1. Ag4Zn2Al in Cmmm: r²SCAN resistivity times mean free path along worst axis 13.4 ×10⁻¹⁶ Ω m²
2. Ba2CeCu2Te5 in C2/m: HSE sizes of the largest moments within atomic spheres (Ce) 1.00 μB
3. La2SiO4(CO3) in P-1: r²SCAN elastic constant (C11) 182 GPa, elastic constant (C12) 79.3 GPa, elastic constant (C13) 64.0 GPa, elastic constant (C22) 196 GPa, elastic constant (C23) 82.3 GPa, elastic constant (C33) 192 GPa
4. LaCH in C2/m: r²SCAN colour CIELAB (L*) 72, colour CIELAB (a*) -8, colour CIELAB (b*) 45, colour CIELAB (C*) 46